Computed values

| Compound | Space group | System | Method | Remark | Result |
|---|---|---|---|---|---|
| dissociation of adsorbed Al(CH₃O)I₂ into Al(CH₃O)I* and I* on Al-terminated Al₃Ta(110) | - | - | harmonic transition-state theory on r2SCAN+rVV10//rev-vdW-DF2 | the same calculation in rev-vdW-DF2 missed its lab check on barriers | log10 of the forward rate constant in s⁻¹ at 200 °C 6.7; log10 of the forward rate constant in s⁻¹ at 300 °C 7.7; log10 of the forward rate constant in s⁻¹ at 400 °C 8.4; common logarithm of the rate constant of the back reaction in s⁻¹ per site, at 300 °C and unit coverages 11.9; log10 of the reaction probability per incident gas molecule at 300 °C 0.0 |
| reaction Ir(acac)3* → Ir(CH3C(O)CC(CH3)O)(acac)2* + H* on Ir(111) precovered with 3.7 NH per nm² | - | 1.61 nm² cell, acac: acetylacetonate | harmonic transition-state theory on RPBE//rev-vdW-DF2 | the layer rearranges into a higher form than its reference, and a lower one may exist; the search may have missed a lower arrangement of the layer; any barrier to entering the layer is left out; may be too fast, as any rise to the separated fragments isn't counted | log₁₀ of the reaction probability per gas-surface collision at 300 °C, without blocking by the layer -38.3 |
| amorphous Ta₂O₅ layer between TiN(001) electrodes | - | interface ID: 2 | DFT-r2SCAN | one small model of the interface | density per area of N–Ta bonds joining the electrode to the oxide 4.3 per nm²; average length of interfacial N-Ta bonds between electrode and oxide 2.14 Å; density per area of Ti–O bonds joining the electrode to the oxide 10.3 per nm²; average length of interfacial Ti-O bonds between electrode and oxide 2.12 Å |
| zincblende SiC | - | H-vacancy pair (Hᵢ–V_Si), 3C polytype, charge -1, spin 1, about C3v symmetry, nucleus: C with 1 H at 1.10 Å and 3 Si at 1.86 Å, 3.31 Å from the atom with the most spin | PBEsol on HSE06 geometries | - | carbon-13 contact hyperfine coupling -3.10 MHz; ¹³C anisotropic hyperfine parameter b (A∥ = a + 2b) -0.14 MHz; spin density integrated over the atom's Voronoi cell 0.009 electrons |
| hydrogen-terminated silicon (111) surface (one H per topmost atom) after uptake of 0.9 HCl per square nanometer | - | recoil ejection of Cl from the surface, 4.902 eV primary knock-on atom Cl, 0.15 Å deeper than the outermost atom, 1 Cl–Si bond to the slab, directed along the normal toward vacuum, 1.15 nm² cell, 0 K, one simulation | r2SCAN molecular dynamics | - | magnetization integrated over the atomic spheres of the Cl at 10.28 fs 0.00 μB; magnetization integrated over the atomic spheres of the Cl at 22.81 fs 0.00 μB; magnetization integrated over the atomic spheres of the Cl at 38.21 fs 0.00 μB; magnetization integrated over the atomic spheres of the Cl at 55.81 fs 0.36 μB; magnetization integrated over the atomic spheres of the Cl at 80.01 fs 0.43 μB |
| the reaction Al(Me-amd)(CH3)* → Al(Me-amd)* + CH3* on Al/Sc-terminated Al3Sc(111) | - | Me-amd: N,N'-dimethylacetamidinate | harmonic transition-state theory on rev-vdW-DF2 | this method missed its lab check on barriers | log10 of the forward rate constant in s⁻¹ at 200 °C 1.7; log10 of the forward rate constant in s⁻¹ at 300 °C 3.6; log10 of the forward rate constant in s⁻¹ at 400 °C 5.0; common logarithm of the rate constant of the back reaction in s⁻¹ per site, at 300 °C and unit coverages 8.6 |
| low-density non-crystalline InGaZnO₄ (mass density 4.75 g/cm³) | - | O atom (bonded to 2 In and 1 Ga at 1.84 to 2.14 Å), pristine structure from quench run 7 | HSE06 on r2SCAN geometries | such values missed their lab check; a learned potential made the glass | ¹⁷O QCC (C_Q) 5.21 MHz |
| initially bare Si0.5Ge0.5(100), with buckled dimers (p(2×2)), after adsorbing 8.2 Br per nm² | - | reaction HBr(g) → Br(surface) + 1/2 H2(g), 1.23 nm² surface cell | rev-vdW-DF2//r2SCAN+rVV10 | r2SCAN+rVV10 missed its lab check on metals; a rebuilt layer, which a real surface needn't reach; one random arrangement of the alloy | integral reaction energy at this coverage, averaged from zero coverage -1.26 eV |
| CH₂CHCH₂* on the Ni-terminated δ-Ni₂Si(100) surface (axes b < a < c) | - | - | rev-vdW-DF2 | this method missed its lab check | E_f (vs. CH₄(g), H₂(g)) 1.94 eV |
| TiN | No. 225 | free-standing [100] NW (diameter 0.48 nm), 8 atoms per unit cell, composition Ti₄N₄, T = 300 K, transport along the wire axis | DFT-r2SCAN | not checked against measurements | G_ball (ΔEF = -0.2 eV) 3.00 G₀; G_ball (ΔEF = -0.1 eV) 3.00 G₀; G_ball (ΔEF = +0.1 eV) 3.00 G₀; G_ball (ΔEF = +0.2 eV) 3.09 G₀ |
| C | No. 227 | interstitial Au, at the lowest point of the migration energy curve | DFT-PBEsol | the same calculation in r2SCAN missed its lab check | min eig(Pij), elastic dipole tensor, q = +1, EF − E_VBM = 0 (positive for expansion) 50.4 eV; intermediate principal value of the elastic dipole tensor (positive = expansive) for charge state +1, Fermi level at the VBM 60.3 eV; maximum principal elastic dipole, charge +1, EF − E_VBM = 0 (positive for expansion) 100.2 eV |
| the gas-phase dissociation PbH2 → PbH + H | - | - | CCSD(T)//ωB97X-D3(BJ) | not checked against measurements | bond dissociation energy at 0 K 2.16 eV |
| freestanding (001)-oriented monoclinic Hf₀.₅Zr₀.₅O₂ (P21/c) thin film with a thickness of 6 cation layers | - | alternating Hf and Zr planes, 2 O adsorbed as peroxide on each surface per 27 Å² cell | r2SCAN+rVV10 | not checked against measurements | mean bond length of peroxide O bound to 2 cations (at the face with the higher vacuum level) 2.14 Å; mean Bader charge of peroxide O bound to 2 cations (at the face with the higher vacuum level) -0.69 e |
| the gas-phase ligand exchange GeCl4 + SiH2I2 → GeCl3I + SiH2ClI | - | - | PBE0-D3(BJ)//ωB97X-D3(BJ) | not checked against measurements | H(products) − H(reactants) at 298 K -20.4 kJ/mol |
| baddeleyite (ZrO₂) | - | As on the Zr site, charge 0, spin 1/2, about C1 symmetry, nucleus: As with 4 O at 1.78 to 2.15 Å, part of the defect and with the most spin | r2SCAN on HSE06 geometries | this charge is never the stable one | arsenic-75 quadrupolar coupling constant CQ -82.7 MHz; spin density integrated over the atom's Voronoi cell 0.339 electrons |
| disordered RuO2 layer on Ru(0001), with 3.8 OH per nm² (a model of ruthenium's native oxide) versus amorphous SiO2 with 4.1 OH per nm² | - | initial uptake of HfCl4 after the inhibitor aniline (100 Pa; a layer with a one-molecule gap in each cell wherever it stays), partial pressure of the precursor: 10 Pa | transition-state theory on r2SCAN+rVV10 (no better than guessing on published processes) | this method missed its lab check on sticking probabilities; first steps on ideal surfaces, not a film's selectivity; one patch of a glass that a learned potential made; the slab has a lower form; this approach missed its lab check on selectivity; uptake on oxidised Ru may be too high | base-10 logarithm of the oxidized-Ru-to-SiO₂ uptake rate ratio at 250 °C 0.0; base-10 logarithm of the oxidized-Ru-to-SiO₂ uptake rate ratio at 350 °C 0.0 |
| β-Si₃N₄(0001) (NH₂: 6.0 nm⁻², NH: 6.0 nm⁻²) | - | band of the antisymmetric N-H stretch of hydrogen-bonded NH2 bonded to two Si (one mode per cell) at the reacting site after the step N-MoF5* + NH3 → N-MoF4(NH2)* + HF (earlier: MoF6 binds at N-H and loses F as HF; one surface proton had also moved), cell area 1.5 nm² | r2SCAN+rVV10 | such values missed their lab check in r2SCAN+rVV10; the product may have lower forms | harmonic frequency 3123 cm-1; harmonic band position after H → D exchange 2297 cm-1 |
| gaseous AlH(iPr) | - | name: hydrido(isopropyl)aluminium | ωB97X-D3(BJ) | - | ZPVE 2.685 eV |
| Σ3 (55-4)/(-1-18) [1-10] asymmetric tilt grain boundary in copper, fcc phase | - | - | r2SCAN + Landauer transport | this method missed its lab check | specific resistance (resistance × area) 0.118 fΩ m²; electron reflection coefficient R (mean), (55-4) side incidence 11.5 %; electron reflection coefficient R (mean), (-1-18) side incidence 11.9 %; ballistic Landauer conductance per unit area 0.9882 ×10¹⁵ S/m² |
| TiN(001)/P4mm-PbTiO₃(001)/TiN(001) capacitor under short-circuit boundary conditions | - | 17 cation planes thick, ending in PbO, rock-salt TiN strained to fit the film, abrupt single-domain model | spin-polarized r2SCAN+rVV10 on geometries relaxed without spin | the same calculation in HSE06 missed its lab check; the electrode is strained by up to 8.1%; carriers spilled into the film in r2SCAN+rVV10, so barriers and fields reflect a pinned band edge, not the interface | electron Schottky barrier height with polarization pointing away from the interface -0.11 eV; electron barrier height for polarization directed toward the interface -0.05 eV; hole injection barrier at the electrode from which the polarization points away 2.15 eV; hole SBH at the interface on the head side of the polarization vector 2.09 eV |
| reaction Mo((CH3)3CN)2(C2H5)Cl* + H* → Mo((CH3)3CN)2Cl* + C2H6* on Mo(110) | - | - | RPBE//rev-vdW-DF2 | this method puts whole depositions too far uphill; a bond is so stretched that an adsorbate may be little more than its pieces | energy of reaction with all species adsorbed separately 0.00 eV |
| bare NiAl(110) | - | N atom (bonded to 2 C and Ti; one of 2 alike) of intact adsorbed Ti(NMe2)4, coverage 1.08 per nm² | r2SCAN ΔSCF on r2SCAN+rVV10 geometries | not checked against measurements; the hole is probably overscreened in this small cell | N 1s core-electron binding energy shift (ΔCEBE) referenced to N attached to 2 C and one Ti in gaseous Ti(N(CH3)2)4 after addition of the work function of the surface without adsorbates 0.21 eV; final-state (screening) part of the N 1s shift (relative to N bonded to 2 C and Ti in gaseous Ti(NMe2)4, after adding the adsorbate-free surface's work function) -1.88 eV |
| a-InGaZnO (In:Ga:Zn = 2:2:1) | - | O atom (neighbours Zn at 1.86 Å (which has 4 O), Zn at 1.86 Å (5 O), In at 2.07 Å (6 O); 2.75 Å from the defect) at interstitial H (charge -1; as H on metal; nearest metals Zn at 1.6 Å, In at 1.9 Å, In at 3.0 Å, Zn at 3.3 Å and Zn at 3.3 Å) | DFT-r2SCAN | not checked against measurements; a learned potential made the glass; usually not the lowest form at this charge; includes a lasting rearrangement of the glass; without the cell's charged background, about 0.2 eV higher per unit of positive charge; with the core hole its sign may differ | O 1s binding energy shift without final-state effects, relative to the O average in the defect-free film -0.92 eV; defect-induced initial-state shift in the O 1s binding energy of the same atom -0.74 eV |
| dissociative electron ionisation of an isolated MoF(NH₂) molecule into MoF⁺, neutral NH₂ and 2 outgoing electrons | - | - | r2SCAN-D4//ωB97X-D3(BJ) | not checked against measurements | Eth (thermochemical, 0 K) 11.63 eV |
| GaP | F-43m | N on P's site at the intrinsic stacking fault on (111), charge 0 | PBEsol on rescaled r2SCAN geometries (VASP) | not checked against measurements | E_seg at the site nearest the fault plane, negative for binding 0.026 eV; ΔE_seg (most favorable site near the fault, negative = segregation favored) 0.008 eV |
| interstitial O in a stack of orthorhombic Hf0.5Zr0.5O2 between W(001) electrodes with 6.0 more O per nm² | - | 1.9 Å from the outermost atomic plane of the electrode at interface 1, 7.5×10¹³ cm⁻² | DFT-r2SCAN | one site in one model; the defect moves or rebonds away from this site; not checked against measurements | E_f at the electrode's EF (O₂ molecule reference) -4.18 eV |
| Te-doped m-ZrO₂ (P21/c), 12.5 cat% Te | - | relaxed lattice parameters and positions (zero stress), one Zr₂₈Te₄O₆₄ SQS, no configurational averaging | HSE06 on r2SCAN+rVV10 geometries | not checked against measurements | relative energy (polar Pca2_1 phase = 0) -66.4 meV per formula unit |
| TaN | No. 187 | isostructural with WC, [1-100] shear on (0001), isotropic pressure held at 8 GPa, remaining stresses relaxed, stress and strain in excess of their hydrostatic values | DFT-r2SCAN | - | volume strain εV under 1.4% applied shear strain 0.0 %; volume strain εV under 3.5% applied shear strain 0.1 %; volume strain εV under 7% applied shear strain 0.4 %; volume strain εV under 10.5% applied shear strain 0.9 %; volume strain εV under 14% applied shear strain 1.5 %; volume strain εV under 16.4% applied shear strain 2.1 % |
| alpha-quartz SiO2 | P3221 | F on O's site next to interstitial F, charge -1, spin 1/2, about C1 symmetry, nucleus: O with 2 Si at 1.60 to 1.69 Å, 3.41 Å from the atom with the most spin | PBEsol on HSE06 geometries | this charge is never the stable one | a_iso(¹⁷O) -16.6 MHz; ¹⁷O dipolar hyperfine coupling T (A∥ = a_iso + 2T) -2.42 MHz; electric quadrupole interaction constant eQV_zz/h of O-17 -5.38 MHz; spin density integrated over the atom's Voronoi cell 0.024 electrons |
| P42/nmc tetragonal ZrO₂, Sr on 6.25% of cation sites, compensating O vacancies on 3.12% of O sites | - | in-plane lattice fixed to the polar phase's (001) plane at -2% biaxial strain, most stable orientation of this phase, one Zr₃₀Sr₂O₆₂ special quasirandom structure | r2SCAN+rVV10 | - | effective CN of Sr 7.8; average bond length lav of Sr 2.444 Å; effective CN of Zr 6.8; average bond length lav of Zr 2.146 Å; effective CN of O 3.4; average bond length lav of O 2.155 Å |
| Ru(0001) slab with an ordered (2×2) overlayer of O adatoms in threefold hcp positions (¼ monolayer) | - | C atom (bonded to H, 2 C and Pt; one of 2 alike) of intact adsorbed Pt(MeCp)Me3, adsorption density 0.99 nm⁻² | RPBE ΔSCF on r2SCAN+rVV10 geometries | its lab check passed, but had no case like this; partly dissociated, with a bond stretched by over 18% | C 1s BE (vs. EF, one-point calibration to experiment) 284.04 eV |
| monoclinic HfO₂ | No. 14 | interstitial N, charge +2, spin 1/2, about C1 symmetry, nucleus: Hf with 7 O at 2.02 to 2.24 Å and 1 N at 2.59 Å, 2.59 Å from the atom with the most spin | PBEsol on HSE06 geometries | - | spin density integrated over the atom's Voronoi cell 0.004 electrons |